Computed values

| compound | symmetry | case | method | remark | theoretical band gap [eV] |
|---|---|---|---|---|---|
| In3Ga4P4As3 | R3m, No. 160 | -1.5% biaxial strain in the (0001) plane | PBEsol | doubtful: the gap is so narrow that the bands may be crossed or inverted | 0.09 |